Crystal	Space group	Case	Functional	Remark	Result
Ti2Pd2InSb	Fdd2, No. 43	neutral Ti vacancy (VTi), 24-atom supercell, referenced to the pure elements	r2SCAN+D3(BJ)-ATM	doubtful: it includes the strain energy of another functional's geometry	defect formation enthalpy ΔHf 3.01 eV
La8RuIrPt2	P2/m, No. 10	neutral Pt vacancy (VPt), 24 atoms per supercell	vdW-DF-cx	-	density of states N(E) averaged over approximately EF ± 0.4 eV 1.145 states/eV per atom
MoPd2	R-3m, No. 166	(0001) face, thickness t = 6.7 Å	rVV10	-	density of states N(E) averaged over approximately EF ± 0.2 eV 1.137 states/eV per atom
ordered CrSeCl0.5I0.5	Pmm2, No. 25	nanosheet, number of layers: 1	HSEsol	-	net magnetization 1.00 Bohr magnetons per atom
MoCuAl4	P4/mmm, No. 123	Cr on the Mo site (CrMo), on 1 of 4 sublattice sites	DFT (r2SCAN)	-	density of states N(E) averaged over approximately EF ± 0.4 eV 0.471 states/eV per atom; DOS spin polarization near EF 4.47 %; maximum site-projected spin moment 3.341 μ_B
Ti6CO2	Pnnm, No. 58	-	DFT (r2SCAN)	-	volume 12.4 A^3/atom
SrIrSi	P213, No. 198	(001) face, thickness t = 12.9 Å	DFT (r2SCAN)	-	E_surf 1.07 J m-2
UOTe (uranium oxytelluride)	P4/nmm, No. 129	S on the O site (SO), on 1 of 8 sublattice sites	DFT (r2SCAN)	doubtful: the cells may be in different spin or electronic states, so their differences needn't come from the stated change	density of states N(E) averaged over approximately EF ± 0.4 eV 0.527 states/eV per atom; DOS spin polarization near EF 89.09 %